Calculated properties

Within DFT (PBE), BRe3 (Cmcm, orthorhombic) (uniaxially strained by -2.4% along [100]) is found to have a DOS within ~0.2 eV of EF of 0.545 states/eV per atom and a stress along the uniaxial loading direction (positive for tension) of -11.34 GPa.